Simulation summary

r²SCAN gives CaAg$_{2}$F$_{5}$ in Pbcn, No. 60 a shortest Ag–F bond length of 2.20 angstrom and a shortest Ca–F bond length of 2.23 angstrom.

r²SCAN gives Ag$_{5}$Se$_{2}$F$_{2}$ in C2/m, No. 12 an elastic modulus c$_{11}$ of 60.7 GPa, an elastic modulus c$_{12}$ of 24.5 GPa, an elastic modulus c$_{13}$ of 48.9 GPa, an elastic modulus c$_{22}$ of 100 GPa, an elastic modulus c$_{23}$ of 44.0 GPa and an elastic modulus c$_{33}$ of 102 GPa.

r2SCAN+rVV10 gives CsRuCl6 in R-3m an E$_{form}$ of -1.2 eV per atom.

r²SCAN predicts that Y$_{3}$Mn$_{2}$Ni$_{7}$ in R$\bar{3}$m, No. 166 has an avg. Bader charge (Y) of 1.56 e, an avg. Bader charge (Mn) of 0.23 e and an avg. Bader charge (Ni) of -0.73 e.

r²SCAN gives HfCo$_{2}$Pd in P4/mmm, No. 123 an avg. Bader charge (Hf) of 1.62 e, an avg. Bader charge (Co) of -0.31 e and an avg. Bader charge (Pd) of -1.00 e.

r²SCAN gives Li2ZnSiSe4 in Pc a cell volume per atom of 23 Å3/atom.

r2SCAN+rVV10 predicts that NaSr$_{2}$SbO in P4/mmm, No. 123 has a shortest Na–O bond length of 2.37 angstrom, a shortest Sr–O bond length of 2.53 angstrom and a shortest Sr–Sb bond length of 3.47 angstrom.

r²SCAN predicts that Pd5Au in Cmmm has an E$_{form}$ of 0.0 eV per atom.

r²SCAN predicts that Ca2RhIr2 in Immm has a Ca 3d projected DOS at the Fermi level (states/eV per Ca atom) of 0.10, a Rh 4d projected DOS at the Fermi level (states/eV per Rh atom) of 0.47 and an Ir 5d projected DOS at the Fermi level (states/eV per Ir atom) of 0.48.

r2SCAN+rVV10 predicts that Ta$_{2}$O$_{3}$(SeO$_{4}$)$_{2}$ in R$\bar{3}$m, No. 166 has a zz component of the Ta electric-field-gradient tensor in its principal axis system of 3.58 ×10²¹ V/m², an asymmetry parameter of the electric field gradient at Ta of 0.00, a modulus of the tantalum nuclear quadrupole coupling e²Qq/h of 275 MHz, a highest Ta NQR frequency of 58.9 MHz, a zz component of the Se electric-field-gradient tensor in its principal axis system of -11.3 ×10²¹ V/m² and an asymmetry parameter of the electric field gradient at Se of 0.00.

r2SCAN shifted to the HSE06 gap gives ordered CaSe$_{0.25}$S$_{0.75}$ in P4/mmm, No. 123 a direct absorption onset at α = 1 μm⁻¹ of 4.09 eV, a calculated optical absorption onset relative to E$_{g}$ of 0.86 eV, a direct absorption onset at α = 10 μm⁻¹ of 4.23 eV, a direct absorption coefficient at 589 nm of 0.00 per μm and an ideal solar conversion efficiency of a 0.5 micron thick PV cell without phonon-assisted absorption of 0.4 %.

r2SCAN+rVV10 predicts that C$_{9}$H$_{13}$Cl$_{2}$CoNS$_{2}$ in P$\bar{1}$, No. 2 has an occupation n_2p per C atom of 2.8, a centroid of the occupied C 2p PDOS (E$_{VBM}$ = 0) of -5.84 eV, an occupation n_3p per S atom of 3.9, a centroid of the occupied S 3p PDOS (E$_{VBM}$ = 0) of -3.63 eV, an occupation n_3p per Cl atom of 5.7 and a centroid of the occupied Cl 3p PDOS (E$_{VBM}$ = 0) of -2.33 eV.